Calculated properties

crystal  system  method  remark  d33,eff of a clamped film along the film normal [pm/V]
Zn and Si co-doped wurtzite AlN (16.7% and 16.7% of cation sites, respectively)  (0001) film, equibiaxial strain +1%, one SQS realization (Al32Zn8Si8N48), single polarization domain  r2SCAN  the same calculation in r2SCAN+rVV10 missed its lab check  3.62